| compound | space group | method | remark | hole effective mass (harmonic mean over directions) [m₀] |
|---|---|---|---|---|
| Sc2O2ClBr | Pmm2 | rVV10 | doubtful | 1.743 |